CsAg2Bi in I41/amd
functional: HSE
computed minimum direct band gap: 0.24 eV

potassium vanadium molybdenum oxide KVMoO<sub>6</sub> in #8
functional: r2SCAN+rVV10
crystal density: 3.66 g/cc
E<sub>coh</sub> per atom: 5.58 eV/atom